Simulation summary

Crystal & Symmetry & Functional & Remark & Highest zone-center phonon [cm-1] \\
\hline
Hg5SSe4 & I-4m2 & PET-MAD-S 1.6 (machine-learned potential) & without LO-TO splitting & 217 \\
CaLaZnNbO6 & P1 & DFT-r2SCAN & without LO-TO splitting & 768 \\
TiTa2C2 & No. 71 & PET-OMAD-S (machine-learned potential) & without LO-TO splitting & 684 \\
Ga5P3Sb2 & No. 160 & DFT-r2SCAN & without LO-TO splitting & 365 \\